DFT results

compound; space group; functional; result
GeAs₄S₇; P3̄m1; HSE06+D3; "calculated least direct gap 0.85 eV; density 4.30 g/cm³; energy above competing phases 125 meV/atom"
Cs2IrOCl5; I4mm; r2SCAN; formation energy -1.4 eV per atom
Sr₃Ta₂O₈; C2/c; HSE06; calculated band gap 5.6 eV
Ga2SiS; I-42d; HSE06; "lattice thermal conductivity along a at 300 K by the Boltzmann equation in HSE06 11.86 W/(m K); lattice thermal conductivity along b at 300 K by the Boltzmann equation in HSE06 11.86 W/(m K); lattice thermal conductivity along c at 300 K by the Boltzmann equation in HSE06 12.44 W/(m K); free path beyond which half of the heat is carried at 300 K by the Boltzmann equation in HSE06 168.6 nm; mean lattice thermal conductivity with one isotope of each element at 300 K by the Boltzmann equation in HSE06 12.21 W/(m K); share of the heat-carrying phonons' scattering that is by four-phonon collisions at 300 K by the Boltzmann equation in HSE06 9.5 %"